{"formula": "Ba2SrTi2O7", "sg": "Cmmm", "xc": "rigid-ion Morse (force field)", "cell volume per atom [Å^3/atom]": 13.9}
{"formula": "Zn2MnN3 (100)", "sg": "Cmc21, no. 36", "case": "4.7 Å thin film", "xc": "WC", "remark": "not the ground state", "average DOS within approximately ±0.2 eV of the Fermi level [states/eV per atom]": 0.258, "DOS spin polarization near EF [%]": 2.31, "maximum local spin moment [μB]": 1.550}
{"formula": "SrScCuSeTe2", "sg": "Cmcm", "case": "(110) surface, 11.9 Å film", "xc": "r2SCAN+D3(BJ)-ATM+SOC", "surface energy per unit area [J/m²]": 0.65}
{"formula": "Ta3Nb2C5", "sg": "Immm", "case": "(010) surface, 8.9 Å film", "xc": "optPBE-vdW", "calculated E_gap [eV]": 0.00}
{"formula": "InSb3S6", "sg": "Cmc21, no. 36", "xc": "PET-OMat-S+D3(BJ) (machine-learned potential)", "remark": "without LO-TO splitting", "maximum zone-center phonon frequency (no LO-TO splitting) [1/cm]": 337}
{"formula": "Sc3Pt2Sn3", "sg": "P-62m", "case": "(10-10) surface, 6.4 Å film", "xc": "SOGGA", "work function [eV]": 3.89}
{"formula": "SrCa3Pt", "sg": "Pm-3m", "case": "neutral Sr-on-Ca antisite, 40-atom cell", "xc": "HSE06 hybrid DFT", "average DOS within approximately ±0.4 eV of the Fermi level [states/eV per atom]": 0.560}
{"formula": "Ti6PtTe2", "sg": "P-62m", "xc": "DFT (PBEsol)", "average DOS within approximately ±0.4 eV of the Fermi level [states/eV per atom]": 0.867}
{"formula": "MnGeTe3", "sg": "R-3, no. 148", "xc": "rVV10", "K0 [GPa]": 32}
{"formula": "NiYb2BaO5 (100)", "sg": "Immm, no. 71", "case": "5.5 Å thin film", "xc": "DFT-LDA", "average DOS within approximately ±0.2 eV of the Fermi level [states/eV per atom]": 2.044, "DOS spin polarization near EF [%]": -78.23, "maximum local spin moment [μB]": 1.268}
{"formula": "rock-salt MnN", "xc": "HSE06 hybrid DFT", "remark": "not the ground state", "maximum local spin moment [μB]": 3.780, "measured": "MnN (θ, tetragonally distorted rocksalt, I4/mmm): ordered moment 3.3 μB (for Mn, 298 K, neutron powder diffraction)"}
{"formula": "scheelite-type MoCaO4", "case": "platinum-for-molybdenum substitution (Pt(Mo)), 1 of 4 replaced", "xc": "r2SCAN+rVV10", "total spin magnetic moment of the cell [μB]": 2, "maximum local spin moment [μB]": 0.616}
{"formula": "IrO3", "sg": "R-3c, no. 167", "case": "neutral oxygen monovacancy (V(O)), in the oxygen-rich limit, using a cell of 32 atoms", "xc": "r2SCAN meta-GGA", "formation energy E_f [eV]": 2.24}
{"formula": "PdSeO3", "sg": "C2/m, no. 12", "case": "isolated sheet, thickness of 2 layers", "xc": "rVV10", "nearest-neighbor distance averaged over all atoms [Å]": 1.808, "z_max − z_min of the atomic positions [Å]": 10.66, "average spacing between adjacent layers [Å]": 6.200}
{"formula": "ZnCrAlS4", "sg": "Imma", "case": "Ga substituting for Al, 1 in 4", "xc": "DFT (PBEsol)", "total spin magnetic moment of the cell [μB]": 12, "maximum local spin moment [μB]": 2.719}
{"formula": "delafossite CuYO2", "sg": "R-3m, no. 166", "case": "rhodium-for-copper substitution (Rh(Cu)), 25% Rh doping", "xc": "r2SCAN meta-GGA", "remark": "doubtful: differences from other cells or methods may come from unequal k-meshes, smearings or other settings", "maximum local spin moment [μB]": 1.380}
{"formula": "AlFe5Mn2 (100)", "sg": "I4/mmm, no. 139", "case": "7.7 Å thin film", "xc": "DFT (PBEsol)", "surface energy per unit area [J/m²]": 2.92}
{"formula": "Cu2Ag", "sg": "Fd-3m, no. 227", "case": "neutral copper-on-silver antisite defect (Cu(Ag)), in the copper-rich limit, using a cell of 48 atoms", "xc": "BEEF-vdW", "remark": "doubtful: it includes the strain energy of another functional's geometry", "formation energy E_f [eV]": 0.37}
{"formula": "β-BeH2O2", "case": "phosphorus-for-oxygen substitution (P(O)) (site 2 of 2), 1 of 16 replaced", "xc": "r2SCAN meta-GGA", "remark": "doubtful: the cell isn't fully relaxed", "substitution energy E_sub [eV]": 6.62}
{"formula": "Nb2TaGe2 (100)", "sg": "P4/mbm, no. 127", "case": "3.4 Å thin film", "xc": "DFT (PBEsol)", "average DOS within approximately ±0.2 eV of the Fermi level [states/eV per atom]": 1.014}
{"formula": "MoW4Nb (010)", "sg": "Amm2, no. 38", "case": "9.5 Å thin film", "xc": "r2SCAN meta-GGA", "remark": "doubtful: the cells may differ in a second way, such as a distortion that only some of them made, so their differences needn't come from the stated change", "work function [eV]": 4.24}
{"formula": "FeAsSe", "sg": "P21/c", "case": "(010) surface, 8.7 Å film", "xc": "HSE06 hybrid DFT", "EA [eV]": 4.36}
{"formula": "ordered Cd0.25Hg0.75Se", "sg": "I-42m, no. 121", "case": "bismuth-for-selenium substitution (Bi(Se)), 1 of 16 replaced", "xc": "mBEEF", "remark": "doubtful: the moment doesn't fit the electron count, so bands are partly filled on this k-mesh", "total spin magnetic moment of the cell [μB]": 0.752, "maximum local spin moment [μB]": 0.173}
{"formula": "IrYO5", "sg": "C2/c, no. 15", "case": "sulfur-for-oxygen substitution (S(O)) (site 1 of 3), 1 of 20 replaced", "xc": "DFT (PBEsol)", "mean dopant-site bond length (CN = 2) [Å]": 2.279, "relative change in mean atomic volume [%]": -3.628}